Simulation summary

Task: estimate the DFT (PBEsol) result for anatase TiO2 with 1 Be for Ti and 2 F for O in 16 formula units (lowest arrangement found, stress-free, space group P1, the ideal anatase cell's axes a ≤ b, single domain at 0 K and fixed strain) (remark: the same calculation in r2SCAN+rVV10 missed its lab check; the cell is polar, so this may be a frozen ferroelectric's response).
Answer: large-signal permittivity along b over ±1 MV/cm 59.8, ΔPb at 1 MV/cm (stiffer polarity) 5.16 μC/cm2, Wst (1 MV/cm, E ∥ b, stiffer sense) 2.55 J/cm³, b-axis polarization induced by a 1 MV/cm field of the softer polarity 5.24 μC/cm2 and energy-storage density W at E = 1 MV/cm (E ∥ b, softer polarity) 2.61 J/cm³

Task: estimate the transition-state theory on r2SCAN+rVV10 result for the reaction C5H13O2Si* → C3H7* + C2H6O2Si* at a full inhibitor layer of trimethoxy(propyl)silane (bound by Si(nPr)(OMe)3 → SiC5H13O2* + CH2O* + ½ H2; 2.0 per nm²) on bare W(110) (1.48 nm² cell) (remark: this method missed its lab check on layers' densities and losses; an unconfirmed saddle; with estimated vibrations).
Answer: forward activation energy from the Arrhenius equation at 250 °C 1.39 eV, forward Arrhenius parameter lg(A/s⁻¹) at 250 °C 13.5, log10 of the forward rate constant in s⁻¹ at 250 °C 0.1 and log10(r_fwd / s⁻¹) per site at 250 °C, reverse reaction neglected 0.1

Q: What does HSE06 on r2SCAN geometries give for an In atom (neighbours O at 2.11, 2.11, 2.11 and 2.17 Å; nearest metal Zn at 3.07 Å; 2.05 Å from the defect) with the most spin in its sphere at an O vacancy (charge +1; the missing O was bonded to 1 In, 1 Ga and 2 Zn; nearest metals Zn at 1.8 Å, In at 2.0 Å, Zn at 2.3 Å, Ga at 2.5 Å and Zn at 3.2 Å) in amorphous In-Ga-Zn oxide (In:Ga:Zn = 1:1:2) (remark: not checked against measurements; a learned potential made the glass; it may ionize in a larger cell; this method's Ga and In couplings were 30 to 70% too small in two measured radicals; the isotropic part lacks core polarization; this form is never the stable one in HSE06)?
A: The ¹¹⁵In isotropic hyperfine coupling constant is 2628 MHz, the smallest-magnitude principal value of the ¹¹⁵In hyperfine tensor is 2569 MHz, the ¹¹⁵In hyperfine coupling tensor principal component (intermediate in magnitude) is 2573 MHz and the A_max(¹¹⁵In) (hyperfine principal value of largest magnitude) is 2742 MHz.

Task: estimate the r2SCAN-D4/SMD//B3LYP-D4 with no outer waters result for the aqueous conversion of [YF4(H2O)3]⁻ (distorted capped trigonal prismatic, singlet) to [YF4(H2O)2]⁻ (octahedral, singlet) (balanced by liquid water) (remark: not checked against measurements).
Answer: standard-state Gibbs free energy change (25 °C) -11.3 kJ/mol

Q: What does r2SCAN on r2SCAN+rVV10 geometries give for a surface Co atom (bonded to 9 Co, and to C of the adsorbate; level with the adsorbate-free surface's top heavy atom; one of 6 alike) beside reacted Mo(CO)6 (split into C5MoO5 (on Co) and CO (on Co)) on uncovered (0001) face of cobalt (θ = 1.19 nm⁻²) (remark: other products may be lower)?
A: The Bader effective charge of cobalt in the ground state is 0.10 e, the Bader atomic charge q(Co) in the core-hole final state, hole charge counted is -0.02 e, the Co local magnetic moment (spin part, ground state) is 1.72 μB, the m_spin at the Co site (core hole present) is 0.39 μB and the initial-state Co 2p3/2 CLS range over like atoms (max − min) is 0.12 eV.

Task: estimate the r2SCAN meta-GGA result for an In atom (bonded to 6 O; to 5 O without the defect; 4.00 Å from the defect) at an O vacancy holding one H (charge +1; as H on metal; the missing O was bonded to 3 Ga; nearest metals Ga at 2.0 Å, Ga at 2.2 Å, Ga at 2.7 Å, Ga at 3.0 Å and Ga at 3.3 Å) in amorphous InGaO_x (In/Ga = 1/5) (remark: not checked against measurements; a learned potential made the glass; includes a lasting rearrangement of the glass; without the cell's charged background, about 0.2 eV higher per unit of positive charge; with the core hole its sign may differ).
Answer: initial-state In 1s core-level shift (CLS) from the mean In binding energy in the defect-free film 0.29 eV and initial-state chemical shift of the In 1s XPS binding energy from the same atom's defect-free value 0.06 eV

Q: What does r2SCAN+rVV10 on rescaled rev-vdW-DF2 geometries give for Al/Sc-terminated Al3Sc(111) with B in a subsurface interstitial position (1.1 × 10¹⁴ B atoms/cm², most stable position down to a depth of 2.15 Å) (remark: the same calculation in rev-vdW-DF2 missed its lab check on pure metals; a host atom moved far off its site)?
A: The E_abs(B) vs. BH3(g) − 3/2 H2(g) (exothermic if < 0) is -0.45 eV and the E_rel with respect to B_ads is -0.01 eV.

Q: What does PBE0-D3(BJ)/SMD//B3LYP-D4 give for the aqueous cleavage of the Sn-O bond of Sn(OH)3-OGa(OH)2(H2O) (a cluster model of an oxide of In, Ga, Zn or Sn, such as IGZO or ITO) by HCl (3 more waters included explicitly, 1 mol dm⁻³ etchant with its components already associated, metal first takes up the new ligand) (remark: this method missed its lab check; includes the metal's uptake of water; the metal may hold too few waters; forms with a further bridge, which can be much lower, were left out)?
A: The Gibbs free energy of the product complex relative to the separated reactants at 25 °C is -73.5 kJ/mol.